When randomly distributed Ru vacancies in Ru2Al3 in I4/mmm, tetragonal (concentration 15% on the ruthenium sublattice, 6.0 per 100 sites overall) is calculated with PBEsol, the typical distance from Ru to the nearest Ru is 3.00 Å, the typical distance from Ru to the nearest Al is 2.48 Å and the typical distance from Al to the nearest Al is 2.69 Å.